DFT results

With DD-PBE0 on HSE06 geometries, we obtain for Cd on Si's site in 4H-SiC [P63mc] (4H polytype, charge 0, spin 1, on the hexagonal site of Si, about Cs symmetry, nucleus: Si with 4 C at 1.83 to 1.90 Å, 1.83 Å from the atom with the most spin, mean of 2 alike) (remark: the isotropic part lacks core polarization) an isotropic hyperfine constant a(²⁹Si) of 10.0 MHz and a ²⁹Si anisotropic HFCC A_aniso (A∥ = A_iso + 2A_aniso) of 0.13 MHz.
With hybrid DFT (HSE06), we obtain for a Zn–Na defect pair (Zn_Si–Na_i) in silicon (Si) (charge 0, spin 1/2, about Cs symmetry, nucleus: Si with 4 Si at 2.35 to 2.36 Å, 6.05 Å from the atom with the most spin, mean of 2 alike) (remark: probably depends on the cell's size; the isotropic part lacks core polarization) an isotropic hyperfine constant a(²⁹Si) of -7.04 MHz and a ²⁹Si anisotropic HFCC A_aniso (A∥ = A_iso + 2A_aniso) of -3.67 MHz.